Calculated properties

amorphous HfO2 with 6.7 OH per nm², recoil ejection of OH from the surface, COM kick to OH along the outward normal, 1 O-Hf bond to slab, group's O at depth 0.54 Å from topmost atom, A_cell = 1.19 nm², T = 0 K; r²SCAN molecular dynamics (remark: not checked against measurements; a learned potential made the glass); estimated outward translational kinetic energy of emitted OH far from the surface, given a recoil of 6.675 eV 0.12 eV; estimated outward translational kinetic energy of emitted OH far from the surface, given a recoil of 7.168 eV 0.61 eV; estimated outward translational kinetic energy of emitted OH far from the surface, given a recoil of 8.601 eV 1.93 eV